DFT results

r²SCAN predicts that Hf3Co2CuAu2 [Ama2, orthorhombic] has a mean distance from Cu to its 12 nearest neighbours of 2.890 Å.

HSE gives a neutral C vacancy (site 3 of 3) in HfTi5C3N3 [P4mm] (48-atom cell) a density of states within about 0.4 eV of the Fermi level of 0.264 states/eV per atom.

r2SCAN+D3(BJ)-ATM gives a neutral missing Hf atom (next to 5 Bi, 3 Hf and 1 Ti) in ordered Hf0.75Ti0.25Bi [Pmmn, orthorhombic] (32-atom cell, from the pure elements) (remark: doubtful: it includes the strain energy of another functional's geometry) a formation energy of 2.3 eV.

r²SCAN predicts that Co6PdNi(11-20) surface [P3m1, trigonal] (3.8 Å film) has a surface energy of 2.3 J/m².

optB88-vdW gives a neutral N interstitial in C15 LuRh2 [Fd-3m] (24-atom cell, Lu-rich) (remark: doubtful: it includes the strain energy of another functional's geometry) a formation energy of 0.9 eV.

HSE predicts that Sr3Ru4Sn4 [I-42m] has a density of states within about 0.4 eV of the Fermi level of 0.510 states/eV per atom.

HSE predicts that V5S4 [I4/m, tetragonal] (remark: doubtful: it includes the strain energy of another functional's geometry) has a formation energy of -1.1 eV per atom.

r2SCAN+rVV10 predicts that the (10-10) surface of ZrNi3Ge2 [P63/mmc] (6.8 Å film) has a density of states within about 0.2 eV of the Fermi level of 0.627 states/eV per atom.